First-principles data

compound  space group  method  calculated energy gap [eV]
Ca$_{2}$Ag  I4/mmm, #139  WC  0.00